At the PBEsol+DMFT level, RbKMn2Cl6 in Cmmm shows a highest long-lived on-site d-electron moment in the paramagnetic (PM) phase of 4.858 μB and a maximum equal-time d-shell moment of 4.872 μB.